| compound | space group | case | theory | result |
|---|---|---|---|---|
| HgGeTe | Pnma, #62 | - | r2SCAN+rVV10 | D_calc 7.35 g/cm3; E_compound − E_competing phases 66 meV per atom; energy of cohesion 2.48 eV/atom; N(EF) 0.01 per eV per atom |
| SnGe₃O₈ | P3₂21, #154 | - | r²SCAN | D_calc 4.47 g/cm3; E_compound − E_competing phases 145 meV per atom; energy of cohesion 4.82 eV/atom |
| OsPdSb₆ | C2/m, #12 | - | r2SCANh | D_calc 8.36 g/cm3; E_compound − E_competing phases -57 meV per atom |
| SrGa(HAsO₄)(AsO₄)·2H₂O | P2₁, #4 | non-spin-polarized | r2SCAN+rVV10 | D_calc 3.36 g/cm3; energy of cohesion 4.31 eV/atom |